DFT results

orthorhombic O$_{16}$Sn$_{7}$Ti in Immm by r2SCAN -> formation energy from the elements -2.0 eV per atom